Simulation summary

Task: estimate the SevenNet-l3i5 (machine-learned potential) result for MgGeO3 (R32).
Answer: elastic constant C$_{44}$ 88.31 GPa, Hill-averaged Poisson ratio 0.274, longitudinal acoustic velocity (polycrystalline average) 7.823 km s⁻¹, transverse elastic wave velocity in the polycrystal 4.364 km s⁻¹ and Debye temperature from elastic wave velocities 670.6 K
When MgGeO3 (ilmenite structure, R-3) is measured, the longitudinal speed of sound is 7.97 km/s (polycrystal) and the transverse speed of sound is 4.21 km/s (polycrystal).